Calculated properties

## LaNiAgP2 (P4/nmm)
DFT-r2SCAN results
absorption of a small sphere in water (400 to 700 nm): 13 μm²/μm³
absorption of a small sphere in water (700 to 1350 nm): 6.6 μm²/μm³

## tetragonal Mg₄Pd₅Ag (P4/mmm, tetragonal)
DFT-r2SCAN results
absorption of a small sphere in water (400 to 700 nm): 27 μm²/μm³
absorption of a small sphere in water (700 to 1350 nm): 4.5 μm²/μm³

## YRh3Ge2 (P6/mmm)
DFT-r2SCAN results
absorption of a small sphere in water (400 to 700 nm): 19 μm²/μm³
absorption of a small sphere in water (700 to 1350 nm): 3.4 μm²/μm³

## rhombohedral CaLa₃Pt₈ (R3m, rhombohedral)
DFT-r2SCAN results
absorption of a small sphere in water (400 to 700 nm): 14 μm²/μm³
absorption of a small sphere in water (700 to 1350 nm): 4.5 μm²/μm³

## trigonal TaSeS (P3m1, trigonal)
r2SCAN+rVV10 results
absorption of a small sphere in water (400 to 700 nm): 25 μm²/μm³
absorption of a small sphere in water (700 to 1350 nm): 6.0 μm²/μm³

## orthorhombic CaPtAl (Pnma, orthorhombic)
DFT-r2SCAN results
absorption of a small sphere in water (400 to 700 nm): 23 μm²/μm³
absorption of a small sphere in water (700 to 1350 nm): 5.7 μm²/μm³

## tetragonal Mn₄Zn₅ (I4/mmm, tetragonal)
DFT-r2SCAN results
absorption of a small sphere in water (400 to 700 nm): 13 μm²/μm³
absorption of a small sphere in water (700 to 1350 nm): 5.1 μm²/μm³

## orthorhombic La₂Ge₅ (Cmmm, orthorhombic)
DFT-r2SCAN results
absorption of a small sphere in water (400 to 700 nm): 12 μm²/μm³
absorption of a small sphere in water (700 to 1350 nm): 4.4 μm²/μm³